When BeCd₃S₂Te₂ (Fmm2, #42) is calculated with PET-OMAD-S (machine-learned potential), the lowest optical phonon at the zone centre (negative if imaginary) is 45.61 cm⁻¹.
We ran PET-OMAD-S (machine-learned potential) on InAl₅As₃Sb₃ (P3m1, #156) (-1% biaxial strain in the (11-20) plane) and found that its lowest optical phonon at the zone centre (negative if imaginary) is 31.05 cm⁻¹.
When ordered Sr₀.₅Ca₀.₅Rh₂Sn₂ (Cmmm, #65) (+3% uniaxial strain along [001], other dimensions held) is calculated with r²SCAN, the lowest optical phonon at the zone centre (negative if imaginary) is 56.05 cm⁻¹.
When Ta₇Mo (Cmmm, #65) is calculated with r²SCAN, the lowest optical phonon at the zone centre (negative if imaginary) is 94.26 cm⁻¹.
When Cs₂SCl₄IBr (I4mm, #107) is calculated with HSE06, the lowest optical phonon at the zone centre (negative if imaginary) is 29.18 cm⁻¹.
We ran MACE-MPA-0 (machine-learned potential) on HgO2 (Pa-3) (at 5 GPa) and found that its lowest optical phonon at the zone centre (negative if imaginary) is 32.18 cm⁻¹.
When BaSbO₃ (R-3, #148) is calculated with SevenNet-l3i5 (machine-learned potential), the lowest optical phonon at the zone centre (negative if imaginary) is 22.37 cm⁻¹.
When BaPt3Cu2 (P6/mmm) is calculated with HSEsol, the lowest optical phonon at the zone centre (negative if imaginary) is 69.08 cm⁻¹.
We ran r²SCAN on Cs₃Ag₃Sb₂ (R-3m, #166) and found that its lowest optical phonon at the zone centre (negative if imaginary) is 26.24 cm⁻¹, its mean electronic relative permittivity is 6.476 and its long-wavelength refractive index (mean over directions) is 2.545.
When Mo₂Ge (P-31m, #162) is calculated with r²SCAN (remark: doubtful: it relaxed to a cell whose proportions differ from the given one's by over 8%), the lowest optical phonon at the zone centre (negative if imaginary) is 36.48 cm⁻¹.
When Rh3Co (Pm-3m) is calculated with PBEsol, the lowest optical phonon at the zone centre (negative if imaginary) is 152.4 cm⁻¹.
When YZrIr2Al (I-4m2) is calculated with r²SCAN, the lowest optical phonon at the zone centre (negative if imaginary) is 85.34 cm⁻¹.